## CsIn2Sb2 (Immm)
r²SCAN+rVV10 results
total magnetic moment per atom: 0.00 Bohr magnetons per atom

## Na2Ba4Sn7Sb2O24 (No. 2)
r2SCAN results
total magnetic moment per atom: 0.00 Bohr magnetons per atom